First-principles data

La6BiSe5 (C2/m) was studied in r2SCAN+rVV10, where its ⟨ε2^inter⟩ (800–2500 nm) equals 9.1.
Rh3S4 (Fd-3m) was studied in r2SCAN, where its average Bader charge of Rh equals 0.52 e and its average Bader charge of S equals -0.39 e.
Within HSE06, Zn3Sb2 (C2/m) is found to have a calculated fundamental gap including spin–orbit effects of 0.00 eV.
TmPdSn (P-62m) was studied in r2SCAN, where its optical reflectivity R at 450 nm equals 42 %, its optical reflectivity R at 550 nm equals 47 %, its optical reflectivity R at 633 nm equals 58 % and its optical reflectivity R at 650 nm equals 60 %.
C4H7N3O (P21/c) was studied in r2SCAN+rVV10, where its distance to the convex hull equals 232 meV per atom, its cohesion energy equals 4.47 eV per atom and its density equals 1.49 g/cm^3.
Within r2SCAN, CdZr4(PO4)6 (R-3) is found to have a calculated band gap of 4.65 eV.
Cs3MgF5 (I4/mcm) was studied in r2SCAN shifted to the HSE06 gap, where its lowest photon energy with direct absorption coefficient α_dir ≥ 1 μm⁻¹ equals 8.65 eV, its calculated excess of the optical onset over the energy gap equals 1.59 eV, its lowest photon energy with direct absorption coefficient α_dir ≥ 10 μm⁻¹ equals 9.13 eV, its direct optical absorption coefficient α at λ = 589 nm equals 0.00 per μm and its limiting efficiency of a 0.5-micrometre-thick solar cell based on the direct absorption spectrum equals 0.0 %.
YSc2Sb (Cmcm) was studied in r2SCAN+rVV10, where its shortest Sc–Sb distance equals 2.94 Å and its shortest Y–Sb distance equals 3.15 Å.
Within r2SCAN, TiCo5Ga2 (I4/mmm) is found to have a position of the reflectivity dip of 690 nm and a minimum reflectance of the dip of 50 %.
Within r2SCAN+U, Cs2Li2NiF6 (C2/m) is found to have a saturation magnetization of 0.14 T.
VNi6Rh2 (C2/m) was studied in r2SCAN, where its average Bader charge of V equals 1.21 e, its average Bader charge of Ni equals -0.03 e and its average Bader charge of Rh equals -0.52 e.
Within r2SCAN, Pt3Si2 (Cmcm) is found to have a small-sphere absorption in water over the 400–700 nm range of 16 μm²/μm³ and a small-sphere absorption in water over the 700–1350 nm range of 5.7 μm²/μm³.
Rb2Cr2US6 (C2/m) was studied in r2SCAN+rVV10, where its Cr atomic magnetic moment μ(Cr) equals 2.83 μB and its U atomic magnetic moment μ(U) equals 1.89 μB.
Sc2ZrInO (P4/mmm) was studied in r2SCAN, where its shortest Sc–O distance equals 2.18 Å, its shortest Zr–O distance equals 2.32 Å and its shortest Zr–In distance equals 3.09 Å.
BaRhPtSn2 (P4/nmm) was studied in r2SCAN, where its electron occupation of the 5s subshell per tin atom equals 1.5, its EF-referenced center of mass of the occupied Sn 5s partial DOS equals -7.58 eV, its electron occupation of the 5p subshell per tin atom equals 2.8 and its EF-referenced center of mass of the occupied Sn 5p partial DOS equals -3.04 eV.
Within r2SCAN, CuPdSe4 (P2/c) is found to have an unscreened intraband plasma energy of 2.76 eV, a smallest eigenvalue of the unscreened plasma frequency tensor of 2.61 eV, a lowest plasmon energy of 19.02 eV, an opaque-surface solar absorptance α_sol of 52 %, a visible light transmittance of a 10 nm film of 25 % and an energy width ΔE of the hyperbolic window of 0.00 eV.
Zr2IrPd (P21/m) was studied in r2SCAN, where its real part of the dielectric constant at a wavelength of 633 nm equals 1.9 and its imaginary part of the dielectric function at 633 nm equals 20.
Within r2SCAN, Cr2MnSi6 (C222) is found to have an electron occupation of the 3d subshell per chromium atom of 5.6, an EF-referenced center of mass of the occupied Cr 3d partial DOS of -2.60 eV, an electron occupation of the 3d subshell per manganese atom of 6.2, an EF-referenced center of mass of the occupied Mn 3d partial DOS of -2.56 eV, an electron occupation of the 3p subshell per silicon atom of 2.7 and an EF-referenced center of mass of the occupied Si 3p partial DOS of -5.83 eV.
Within r2SCAN, HfIrPt (Cmcm) is found to have an unscreened intraband plasma energy of 4.83 eV, a smallest eigenvalue of the unscreened plasma frequency tensor of 4.63 eV, a lowest plasmon energy of 14.27 eV, an opaque-surface solar absorptance α_sol of 43 %, a visible light transmittance of a 10 nm film of 19 % and an energy width ΔE of the hyperbolic window of 0.00 eV.
Within HSE06, Sr2YPtO6 (P21/c) is found to have a calculated direct band gap of 0.98 eV.
Within r2SCAN, Ba3InRu2O9 (P63/mmc) is found to have a K/G of 2.25, a longitudinal sound velocity of 5.58 km s⁻¹, a transverse acoustic velocity of 2.95 km s⁻¹, a mean sound speed of 3.30 km s⁻¹, a Debye temperature (ΘD) of 406 K and a minimal lattice thermal conductivity (k_min) of 1.1 W/(m·K).
Hf3CTe (Cmcm) was studied in r2SCAN, where its electric field gradient Vzz at C equals -0.72 ×10²¹ V/m², its electric field gradient asymmetry η at the carbon nucleus equals 0.06, its electric field gradient Vzz at Te equals -14.4 ×10²¹ V/m² and its electric field gradient asymmetry η at the tellurium nucleus equals 0.33.
LiCdSBr (P3m1) was studied in r2SCAN+rVV10, where its distance to the convex hull equals 54 meV per atom, its cohesion energy equals 3.08 eV per atom and its density equals 3.84 g/cm^3.
Sc5Co4Ga (P4/mmm) was studied in r2SCAN, where its normalized volume derivative of the magnetic moment, (V/M)(dM/dV) equals 1.85 and its modulus of hydrostatic compression equals 95.3 GPa.
La4PtGa (P21/m) was studied in r2SCAN, where its shortest La–Pt distance equals 2.90 Å and its shortest La–Ga distance equals 3.12 Å.
Rb2PuBr4F2 (P-1) was studied in r2SCAN+U, where its saturation magnetization equals 0.16 T.
Within r2SCAN, Ce(CN2)Br (P21/m) is found to have a me* at 16° from a of 48 m0.
Ba2AuAt (R-3m) was studied in r2SCAN+rVV10, where its position of the reflectivity dip equals 450 nm and its minimum reflectance of the dip equals 8 %.
MgAu6Sb (P4/mmm) was studied in r2SCAN, where its N(EF) equals 0.34 per eV per atom.
TiTa5C4 (C2/m) was studied in r2SCAN, where its C11 equals 465 GPa, its C12 equals 144 GPa, its C13 equals 184 GPa, its C22 equals 506 GPa, its C23 equals 160 GPa and its C33 equals 430 GPa.
Within HSE06, MgMo2O2(PO4)2 (P1) is found to have a magnitude of the largest Mo magnetic moment within atomic spheres of 1.60 μB and a magnitude of the largest O magnetic moment within atomic spheres of 0.13 μB.
Ti8CN4 (R-3m) was studied in r2SCAN, where its average Bader charge of Ti equals 1.24 e, its average Bader charge of C equals -2.25 e and its average Bader charge of N equals -1.91 e.